First-principles data

## amorphous In-Ga-O with In:Ga = 1:1, O atom (bonded to 2 In and 1 Ga at 1.92 to 2.15 Å), defect-free, melt-quenched sample 6
r2SCAN with semicore states results
remark: such values missed their lab check; a learned potential made the glass
oxygen-17 quadrupolar coupling C_Q: 3.84 MHz

## amorphous In-Zn oxide (In:Zn = 1:2), O atom (bonded to 4 In at 2.08 to 2.35 Å), defect-free, quenched sample 5
LAK on r2SCAN geometries results
remark: such values missed their lab check; a learned potential made the glass
oxygen-17 quadrupolar coupling C_Q: -2.06 MHz